First-principles data

- zinc-blende InSb (F-43m), interstitial Mg, in the growth that favours it most, with chemical potentials relative to the elements of -0.55 eV for Mg: r2SCAN+rVV10 with HSE06 band edges + a hydrogenic model with r2SCAN's band mass (remark: an unsure finite-size correction; a lower state may be missing; not checked against measurements) formation energy at the VBM for charge state +1 0.53 eV, formation energy at the VBM for charge state 0 0.88 eV
- ZnInGaO4 (R3m), Mg on In's site, in the growth that favours it most, with chemical potentials relative to the elements of -4.85 eV for Mg and -2.98 eV for In: r2SCAN with HSE06 band edges (remark: not checked against measurements) formation energy at the VBM for charge state +1 2.13 eV, formation energy at the VBM for charge state -1 2.77 eV, energy of defect formation with the Fermi level at the gap centre 1.26 eV
- Ta3N5 (Cmcm), interstitial W, in the growth that favours it most, with chemical potentials relative to the elements of 0 eV for W: r2SCAN with HSE06 band edges (remark: a lower state may be missing; not checked against measurements) formation energy at the VBM for charge state +4 -4.66 eV, formation energy at the VBM for charge state +3 -3.17 eV, formation energy at the VBM for charge state +2 -1.68 eV
- zinc-blende CdS (F-43m), Sb on S's site, in the growth that favours it most, with chemical potentials relative to the elements of -0.21 eV for Sb and -1.61 eV for S: r2SCAN with HSE06 band edges (remark: an unsure finite-size correction; not checked against measurements) formation energy at the VBM for charge state +5 -0.03 eV, formation energy at the VBM for charge state +4 0.12 eV, formation energy at the VBM for charge state +3 0.04 eV
- tungsten trioxide (WO3) (P2_1/c), Ti_W defect, under the most favourable growth conditions for the dopant, Δμ_Ti = -7.8 eV and Δμ_W = -5.96 eV relative to the elemental phases: r2SCAN with HSE06 band edges (remark: not checked against measurements) formation energy at the VBM for charge state +2 0.89 eV, formation energy at the VBM for charge state +1 1.77 eV, formation energy at the VBM for charge state -1 4.67 eV, formation energy at the VBM for charge state -2 5.68 eV
- γ-indium monoselenide, Cl_i defect, growth conditions chosen to minimise the dopant's formation energy, Cl chemical potential -1.82 eV referenced to the element: r2SCAN+rVV10 with HSE06 band edges (remark: a lower state may be missing; not converged with the cell's size; not checked against measurements) formation energy at the VBM for charge state +1 0.02 eV, formation energy at the VBM for charge state -1 2.03 eV, energy of defect formation with the Fermi level at the gap centre 0.59 eV
- Dy2O3 (Ia-3), interstitial P, with chemical potentials relative to the elements of 0 eV for P: r2SCAN with HSE06 band edges (remark: a lower state may be missing; an unsure finite-size correction; the guest's 4f shell is frozen; not checked against measurements) formation energy at the VBM for charge state +5 -10.00 eV, formation energy at the VBM for charge state +3 -5.88 eV, energy of defect formation with the Fermi level at the gap centre 2.30 eV
- 2H-molybdenum disulfide, Sb_S defect, under the most favourable growth conditions for the dopant, Δμ_Sb = -0.04 eV and Δμ_S = -1.44 eV relative to the elemental phases: r2SCAN+rVV10 with HSE06 band edges (remark: not converged with the cell's size; not checked against measurements) formation energy at the VBM for charge state -1 1.40 eV, energy of defect formation with the Fermi level at the gap centre 0.66 eV
- polar orthorhombic hafnium oxide (Pca2_1), Li_i defect, growth conditions chosen to minimise the dopant's formation energy, Li chemical potential -0.53 eV referenced to the element: r2SCAN with HSE06 band edges (remark: a lower state may be missing; not checked against measurements) formation energy at the VBM for charge state +1 -2.76 eV, energy of defect formation with the Fermi level at the gap centre 0.28 eV
- 3C-gallium phosphide, O_i defect, growth conditions chosen to minimise the dopant's formation energy, O chemical potential -3.2 eV referenced to the element: r2SCAN with HSE06 band edges (remark: a lower state may be missing; not checked against measurements) formation energy at the VBM for charge state 0 1.88 eV, formation energy at the VBM for charge state -2 5.90 eV, energy of defect formation with the Fermi level at the gap centre 1.88 eV
- silicon carbodiimide nitride (Si2CN4) (Aea2), P_Si defect, at chemical potentials of -1.09 eV (P) and -2.98 eV (Si) with respect to the elemental reference phases: r2SCAN with HSE06 band edges (remark: the host itself is unstable; the chemical potentials are unsure; not checked against measurements) formation energy at the VBM for charge state +1 -1.87 eV, formation energy at the VBM for charge state 0 2.52 eV, formation energy at the VBM for charge state -1 5.63 eV, energy of defect formation with the Fermi level at the gap centre 1.01 eV
- rutile SnO2 (P42/mnm), F on O's site, in the growth that favours it most, with chemical potentials relative to the elements of -3.61 eV for F and -2.81 eV for O: r2SCAN with HSE06 band edges (remark: not checked against measurements) formation energy at the VBM for charge state +1 -2.47 eV, energy of defect formation with the Fermi level at the gap centre -1.05 eV